First-principles data

An O atom (neighbours Ga at 1.78 Å (which has 4 O), Ga at 1.79 Å (5 O)) in amorphous InGaZnO4 (cooled at 270 K/ps) (defect-free, quenched sample 6, rearranged to a lower form, 1 eV broadening, energy scale calibrated to ZnO's measured peak) was studied in r2SCAN with a full core hole (remark: not checked against measurements; a learned potential made the glass), where its O K-edge absorption intensity at the top of peak 1 of 2 (as a cross section) equals 1.12 Mb and its maximum cross-section σ_max of O K-edge absorption peak 2 of 2 equals 0.78 Mb.